First-principles data

Q: What does r2SCAN meta-GGA give for cadmium replacing tantalum in D022 Pd3Ta (I4/mmm, #139) (substituted fraction x = 1/9)?
A: The substitution energy E_sub is 0.62 eV.

Task: estimate the PET-OMAD-S (machine-learned potential) result for Ga substituting for Ge (site 4 of 4) in Sn5Ge7 (P-4m2) (1 in 14).
Answer: substitution energy E_sub 0.09 eV